Simulation summary

methylated amorphous SiO2 (a model of SiOCH), with 2.8 Si-CH3 and 1.4 OH per nm², reaction O-H* + Ge2H6 → O-GeH2(GeH3)* + H2, 1.45 nm² cell by ωB97M-V//r2SCAN+rVV10 with a CCSD(T) cluster correction (remark: r2SCAN+rVV10 missed its lab check on barriers; one patch of a glass that a learned potential made; the slab may have a lower form) => transition-state energy (relative to the separated reactants) 1.79 eV